crystal & space group & system & method & remark & result \\
\hline
beta-silicon nitride & - & O at the N position, at the N site with 3 Si neighbors (average distance 1.74 Å), spin moment 1 μB in the -2 charge state and 0 μB in the -3 charge state, with the -3 charge state in a metastable structure & DD-r2SCAN & it has rearranged away from the named sites; one charge is never the lowest (negative U); such values missed their lab check & relaxation energy (charge -2, from the geometry of charge -3) 1.20 eV; Huang Rhys factor (charge -2, from the geometry of charge -3) 22; effective phonon energy (charge -2, along the -2/-3 configuration coordinate) 49 meV; relaxation energy (charge -3, from the geometry of charge -2) 1.23 eV; Huang Rhys factor (charge -3, from the geometry of charge -2) 19; effective phonon energy (charge -3, along the -2/-3 configuration coordinate) 57 meV \\
m-hafnium oxide & - & Cd at the Hf position, N↑ − N↓ equivalent to 1 μB at q = +1 and 0 μB at q = 0 & r²SCAN & the same atoms are lower as another defect; from an extrapolated curve; such values missed their lab check & relaxation energy (charge +1, from the geometry of charge 0) 0.60 eV; Huang Rhys factor (charge +1, from the geometry of charge 0) 16 \\
low quartz (silica) & - & F at the O position, N↑ − N↓ equivalent to 0 μB at q = +1 and 1 μB at q = 0 & r²SCAN & one charge is never the lowest (negative U); such values missed their lab check & relaxation energy (charge +1, from the geometry of charge 0) 3.12 eV \\
diamond cubic Si & Fd-3m & interstitial Ge, net spin 0 μB at charge +2 and 1 μB at charge +1 & HISS & one charge is never the lowest (negative U); such values missed their lab check & relaxation energy (charge +2, from the geometry of charge +1) 0.32 eV; Huang Rhys factor (charge +2, from the geometry of charge +1) 23; effective phonon energy (charge +2, along the +2/+1 configuration coordinate) 14 meV; effective phonon energy (charge +1, along the +2/+1 configuration coordinate) 12 meV; emission width at 0 K (hole capture at charge +1) 0.17 eV \\